Q: What does PBEsol give for monoclinic Ga4N2PAs (space group Pm, monoclinic) (biaxially strained by +2.4% in the (010) plane)?
A: The lattice constant a is 6.071 Å, the lattice constant b is 3.460 Å, the lattice constant c is 6.294 Å, the density is 5.185 g/cm³, the mean distance to the nearest neighbour is 2.087 Å and the shortest distance from P to its first shell of neighbours is 2.265 Å.

Q: What does PBEsol give for SnWO5 (space group Pm) (+0.75% biaxial strain in the (001) plane)?
A: The energy relative to the unstrained cell is 1.035 meV/atom and the mean in-plane stress, positive in tension is 2.025 GPa.

Q: What does PBE give for a 2D form of GaTe?
A: The electron affinity is 3.9 eV.

Task: estimate the PBEsol result for hexagonal Si4C3Ge (space group P63mc, hexagonal) (uniaxially strained by -3% along [0001]).
Answer: lattice constant a 6.588 Å, lattice constant c 5.227 Å, density 3.735 g/cm³, mean distance to the nearest neighbour 1.949 Å, shortest distance from Si to its first shell of neighbours 1.891 Å and longest distance from Si to its first shell of neighbours 2.008 Å